{"formula": "Cl₂HfN₂Zr", "sg": "R3m", "case": "freestanding sheet, 1 layer", "xc": "GGA-PBEsol", "remark": "doubtful", "IP [eV]": 6.86}
{"formula": "aluminum antimonide (AlSb)", "case": "(110) facet, 10.9 Å film", "xc": "PBEsol+D3", "IP [eV]": 4.84, "measured": "ionisation energy 5.22 eV (single crystal, (110) face, 2e+17 carriers per cm³, 300 K, p-type, photoemission threshold)"}
{"formula": "rubidium potassium chloride (RbKCl₂)", "sg": "P4/mmm", "case": "(110) facet, 12.5 Å film", "xc": "PW91", "IP [eV]": 6.05}
{"formula": "3R-MoSe2", "sg": "R3m", "case": "sheet, 1 layer", "xc": "rev-vdW-DF2", "IP [eV]": 5.47}
{"formula": "BiSb3Se3Te3", "sg": "Cm", "case": "sheet, 1 layer", "xc": "r²SCAN", "remark": "doubtful", "IP [eV]": 5.67}
{"formula": "indium aluminum gallium selenide (In₂AlGaSe₄)", "case": "freestanding sheet", "xc": "GGA-PBEsol", "IP [eV]": 5.36}
{"formula": "GeSSeSn", "sg": "R3m", "case": "(112̄0) facet, 8.0 Å film", "xc": "HSE06@PBE", "IP [eV]": 5.11}
{"formula": "BN", "sg": "P6̄m2", "case": "freestanding sheet, 2 layers", "xc": "GGA-PBE", "remark": "doubtful", "IP [eV]": 5.87}
{"formula": "tin germanide (SnGe₃)", "sg": "R3m", "case": "(112̄0) facet, 8.5 Å film, hydrogen-capped", "xc": "GGA-PBEsol", "IP [eV]": 4.46}
{"formula": "gallium nitride (GaN)", "case": "(101̄0) facet, 8.3 Å film", "xc": "optB86b-vdW", "IP [eV]": 5.87, "measured": "GaN (P63mc): ionisation energy 7.5 eV (p-type; sum of electron affinity and band gap)"}
{"formula": "InGaAlP3", "sg": "P3m1", "case": "(11-20) surface, 5.9 Å film", "xc": "r²SCAN", "IP [eV]": 5.70}
{"formula": "AsGaIn₂P₂", "sg": "Imm2", "case": "(010) facet, 18.4 Å film", "xc": "vdW-DF-C09", "IP [eV]": 4.87}